Simulation summary

Task: estimate the GGA-PBE result for Hg₂ZnTe₃ [C2] ((100) biaxial strain, ε = -2%).
Answer: mean in-plane stress, positive in tension -0.653 GPa

Task: estimate the r²SCAN result for HgGa2S4 [Ama2] (+2.4% biaxial strain in the (001) plane, other dimensions held).
Answer: mean in-plane stress, positive in tension 1.917 GPa